Within PET-OMat-S (machine-learned potential), V2CoRu in P4/mmm is found to have an energy of mixing from VRu and VCo in the Pm-3m structure of 10.77 meV/atom.